DFT results

According to LDA, CuAu-ordered GaAlN$_{2}$ has an energy relative to the Pmn21 structure of 9.75 meV/atom.
According to MACE-MPA-0 (machine-learned potential), CdMnTe2 [P4/mmm] (remark: not the ground state) has an energy relative to the Pmn21 structure of 132.9 meV/atom.
At the PBE level, MgZnO$_{2}$ [P3m1, No. 156] shows an energy relative to the Pmn21 structure of 0.28 meV/atom.
According to PBE+D2, InAlN$_{2}$ [P3m1, No. 156] (remark: doubtful: it includes the strain energy of another functional's geometry) has an energy relative to the Pmn21 structure of 52.77 meV/atom.
At the PET-MAD-S 1.6+D3(BJ) (machine-learned potential) level, CaMgF$_{4}$ [Cmcm, No. 63] shows an energy relative to the Pmn21 structure of -10.38 meV/atom.
According to PBEsol, Zn$_{2}$SSe [R3m, No. 160] has an energy relative to the Pmn21 structure of -0.30 meV/atom.
At the vdW-DF-cx level, romarchite (stannous oxide) shows an energy relative to the Pmn21 structure of -81.04 meV/atom.
According to MACE-MPA-0 (machine-learned potential), Ga$_{2}$NAs [R3m, No. 160] has an energy relative to the Pmn21 structure of 57.54 meV/atom.
At the SevenNet-0 (machine-learned potential) level, TiVO$_{4}$ [I$\bar{4}$m2, No. 119] (Imm2 starting structure) shows an energy relative to the Pmn21 structure of -12.08 meV/atom.
According to PBE+rVV10L, kesterite silver zinc tin sulfide (remark: doubtful: it includes the strain energy of another functional's geometry) has an energy relative to the Pmn21 structure of -11.41 meV/atom.
At the r²SCAN level, kesterite copper zinc tin sulfide shows an energy relative to the Pmn21 structure of -8.48 meV/atom.
According to r²SCAN+rVV10, HGaO$_{2}$ [P2$_{1}$3, No. 198] (remark: doubtful: it includes the strain energy of another functional's geometry) has an energy relative to the Pmn21 structure of 96.79 meV/atom.